Simulation summary

| Formula | Symmetry | Case | Method | Remark | Result |
|---|---|---|---|---|---|
| Y4Ag | I4/m, No. 87 | neutral Ag vacancy defect, silver-rich, 25 atoms/cell | HSE06 | doubtful: it includes the strain energy of another functional's geometry | formation energy 1.41 eV |
| Zr3N | P-31c, No. 163 | - | vdW-DF3-opt1 | - | calculated band gap 0.00 eV |
| AgCu2PS4 | Pmn21 | - | vdW-DF3-opt1 | - | calculated largest energy gap near the Fermi level 1.059 eV; calculated HOMO-LUMO gap 1.059 eV |
| KAg2VO4 | I-42m, No. 121 | - | r2SCAN | - | V/N 15.2 Å³/atom |
| HfPdZn2 | F-43m, No. 216 | (1 1 0) facet, 4.4 Å thick film | PBEsol | - | work function 4.39 eV |
| Au2Ag7InSn2 | Amm2, No. 38 | neutral Sn vacancy defect (next to 6 Ag, 2 In and 4 Sn), supercell size: 36 atoms | r2SCAN | doubtful | near-Fermi-level density of states (DOS, window half-width ≈ 0.4 eV) 0.234 states/eV per atom |
| La2Pt8P | Cm | neutral La-on-Pt antisite (site 2 of 5), 33-atom cell | HSE06 | - | near-Fermi-level density of states (DOS, window half-width ≈ 0.4 eV) 0.394 states/eV per atom |
| aluminium chloride (AlCl3) | R-3, No. 148 | freestanding sheet, 2-layer-thick film | r2SCAN+D3(BJ) | - | cleaving energy 0.20 J m-2 |
| LaPd3Sn | Imma, No. 74 | - | PBEsol | - | K0 103 GPa |
| A15 V3Pd | - | substitutional Ag impurity at the vanadium site, 1 in every 24 substituted | HSE06 | - | near-Fermi-level density of states (DOS, window half-width ≈ 0.4 eV) 0.761 states/eV per atom |
| Sr2GeO4 | P21/c | - | SCAN+rVV10 | - | calculated largest energy gap near the Fermi level 4.328 eV; calculated HOMO-LUMO gap 4.328 eV |
| Hf3FeRh2 | P4/mmm | - | PBEsol+DMFT | - | maximum dynamically screened moment of a d shell in the paramagnetic state 0.619 μ_B; largest equal-time local magnetic moment of any d shell 1.760 μ_B; quasiparticle mass enhancement 1.463 |
| Ba2Sr2Ca3 | P-1, No. 2 | (0 0 1) facet, 17.4 Å thick film | SOGGA | doubtful: it includes the strain energy of another functional's geometry | specific surface energy 0.50 J m-2 |
| Ag2In5Sn | Cm, No. 8 | (0 1 0) facet, 6.4 Å thick film | optB88-vdW | - | work function 4.21 eV |
| LiCo6Ge6 | P-31m, No. 162 | substitutional Sb impurity at the Ge site (site 3 of 3), 1 in every 18 substituted | HSE06 | - | near-Fermi-level density of states (DOS, window half-width ≈ 0.4 eV) 0.218 states/eV per atom |
| MnFe2Co | P-6m2 | - | r2SCAN | - | near-Fermi-level density of states (DOS, window half-width ≈ 0.2 eV) 1.072 states/eV per atom; Fermi velocity averaged over the Fermi surface 2.686 10⁵ m/s; spin polarization near the Fermi level -72.38 %; maximum local spin moment 3.545 μ_B |
| VCrFe4Pt18 | I4/mmm, No. 139 | - | PBEsol | not the ground state | ΔE_mix vs. P4/mmm VFe2Pt9 and P4/mmm CrFe2Pt9 -0.089 meV atom⁻¹; Poisson's ratio from the Hill-averaged bulk and shear moduli 0.319; aggregate compressional wave velocity VP 4.686 km s⁻¹; transverse sound velocity vt of the polycrystalline aggregate 2.414 km s⁻¹; θD^el 330.8 K |
| SrCa2Cu9 | C2/m, No. 12 | - | r2SCAN | - | cell parameter a 9.077 Å; lattice constant b 5.232 Å; c-axis lattice parameter 8.793 Å; crystal density 6.267 g/cm³; average distance from each atom to its closest neighbor 2.635 Å; lattice angle β of the conventional cell 110.2 deg |
| SrBeAsH | P3m1, No. 156 | - | PBEsol | - | calculated band gap 1.35 eV |
| YTa15Se8 | I4mm | - | rev-vdW-DF2 | - | near-Fermi-level density of states (DOS, window half-width ≈ 0.4 eV) 0.572 states/eV per atom |
| NiBiSe | P2_13, No. 198 | (0 0 1) facet, 6.1 Å thick film | r2SCAN | - | VBM depth below vacuum 4.64 eV |
| Ca3IrIn3Ge2 | P-62m, No. 189 | (10-10) facet, 19.0 Å thick film | r2SCAN+SOC | - | near-Fermi-level density of states (DOS, window half-width ≈ 0.2 eV) 0.578 states/eV per atom |
| KInCl3 | R3 | Ga substituting for In (site 1 of 2), 1 in 8 | DD-RSH-CAM | - | calculated largest energy gap near the Fermi level 4.405 eV; calculated HOMO-LUMO gap 4.405 eV |
| Pb3Sn2SeTe4 | Imm2, No. 44 | (0 1 0) facet, 12.6 Å thick film | r2SCAN | - | VBM depth below vacuum 4.40 eV |
| Pd5AgSe | P4/mmm, No. 123 | substitutional Mn impurity at the Pd site (12-fold site), 1 in every 20 substituted | r2SCAN | - | near-Fermi-level density of states (DOS, window half-width ≈ 0.4 eV) 0.467 states/eV per atom; spin polarization near the Fermi level -4.32 %; net μ_spin per cell 4.87 μ_B; maximum local spin moment 4.409 μ_B |
| Mg3Pd3Ga2 | Cmcm, No. 63 | (1 1 0) facet, 7.7 Å thick film | HSE06 | doubtful: it includes the strain energy of another functional's geometry | specific surface energy 1.07 J m-2 |
| BaMgAuAg | R3m | (11-20) surface, 4.7 Å film | r2SCAN+SOC | - | work function 3.12 eV |
| InGa3TeSe3 | P3m1, No. 156 | substitutional Sb impurity at the Se site (site 2 of 3), 1 in every 12 substituted | DSH | - | calculated largest energy gap near the Fermi level 0.832 eV; calculated HOMO-LUMO gap 0.000 eV |
| VAu | P2_1/m, No. 11 | (0 1 0) facet, 4.1 Å thick film | PBEsol+D3(BJ)-ATM | - | work function 4.51 eV |
| La3CSb | P6_3/mmc, No. 194 | (10-10) facet, 18.1 Å thick film | r2SCAN | - | specific surface energy 0.58 J m-2 |
| Ca5Ga3 | Fmmm, No. 69 | substitutional Ba impurity at the Ca site (4-fold site), 1 in every 20 substituted | r2SCAN | - | near-Fermi-level density of states (DOS, window half-width ≈ 0.4 eV) 0.714 states/eV per atom |
| TaMo | P4/nmm, No. 129 | (1 0 0) facet, 6.4 Å thick film | r2SCAN | doubtful | near-Fermi-level density of states (DOS, window half-width ≈ 0.2 eV) 1.001 states/eV per atom |